{"formula": "low-density a-InGaZnO4 (ρ = 5.24 g/cm³)", "case": "Ga atom (bonded to 4 O at 1.86 to 1.94 Å), defect-free, quenched sample 2", "xc": "r2SCAN", "remark": "such values missed their lab check; a learned potential made the glass", "quadrupole coupling C_Q of ⁷¹Ga [MHz]": 19.9, "field-gradient asymmetry η": 0.33}